First-principles data

1. Li₄Mn₅Ni₃O₁₆ (P2/m), (001) face: r²SCAN surface energy σ 1.15 J m⁻²
2. CdO₃Zn₂ (Cmc2₁), (310) face: r²SCAN surface energy σ 1.03 J m⁻²
3. BeCd₃Se₄ (P4̄3m): a model fitted to full electron-phonon transport (PBEsol, on bands fitted to HSE06's, with spin-orbit coupling) maximum p-type power factor (direction-averaged, from a model fitted to full matrix elements) 9.9 μW/(cm K²)
4. HISSr (Pnma): HSE06+D3 calculated bandgap energy 4.07 eV
5. B1 AsSc: PBEsol net magnetization 0.00 Bohr magnetons per atom
6. P₄Se₃ (Pnma): HSE06+D3 cell volume per atom 24.2 A^3/atom
7. Zr6AgIn (Pm-3): r²SCAN bulk modulus K 103 GPa
8. Sc3NiC4 (Immm): r²SCAN bulk modulus K 185 GPa
9. Na2HgS2 (P21/c): HSE06 calculated bandgap energy 2.83 eV
10. ordered CdSe₀.₇₅S₀.₂₅ (Pmn2₁): r²SCAN shear modulus μ 15 GPa, E 42 GPa
11. CoGa₅Sc₃ (Amm2), (140) face: r²SCAN surface energy σ 1.42 J m⁻²
12. CaCo2O4 (Pnma), temperature: 300, mass of: Co, mass: 102.9: Boltzmann equation in r²SCAN, with Co's mass set to 102.9 off-diagonal share of the phonon thermal conductivity at 300 K from r2SCAN Boltzmann transport with one atomic species assigned a different mass 1.04 %, four-phonon contribution to the total scattering rate of heat-carrying phonons at 300 K with one element's mass modified (BTE, r2SCAN) 2.9 %, κ-weighted median phonon MFP at 300 K with mass substitution on one element (Boltzmann transport, r2SCAN meta-GGA) 59.8 nm, BTE-calculated LTC along the a axis at 300 K using r2SCAN with one element assigned a different mass 17.45 W/m-K, κl,b (300 K, BTE, r2SCAN, mass substitution on one element) 54.27 W/m-K, r²SCAN Boltzmann transport lattice thermal conductivity κ_lat along c at 300 K with an artificial mass for one element 18.50 W/m-K
13. Heusler Cu₂InSc: r²SCAN+rVV10 net magnetization 0.00 Bohr magnetons per atom
14. Mn₃PdS₆ (R3̄): r²SCAN (remark: without scattering by electrons or spins; metallic, and in good metals electrons carry most of the heat; the lattice part leaves out scattering by electrons, so may be too high) a-axis lattice thermal conductivity at 300 K (r2SCAN, phonon BTE) 3.42 W/m-K, r2SCAN lattice thermal conductivity κL in the b direction at 300 K from the phonon Boltzmann equation 3.42 W/m-K, lattice thermal conductivity along [001] at 300 K obtained by solving the BTE with r2SCAN force constants 2.02 W/m-K, isotropic average of the lattice thermal conductivity tensor at 300 K without isotopic disorder (phonon Boltzmann equation, r2SCAN meta-GGA) 2.97 W/m-K, κL along the highest-κ direction at 300 K (r2SCAN, BTE) 3.42 W/m-K
15. La2Rh6B (Fm-3m): linear response in r²SCAN electron-phonon coupling strength 0.39
16. calcite-type BInO₃: Boltzmann equation in r²SCAN off-diagonal share of the lattice thermal conductivity at 300 K from r2SCAN Boltzmann transport 1.69 %, κL,max/κL,min at 300 K (r2SCAN, BTE) 1.01, r2SCAN BTE phonon thermal conductivity κph in the direction of poorest heat conduction at 300 K 16.56 W/m-K, mean phonon Γ/ω at 300 K (r2SCAN BTE) 1.06 %, Tr(κL)/3 at 300 K from DFT (r2SCAN) and the Boltzmann transport equation 16.64 W/m-K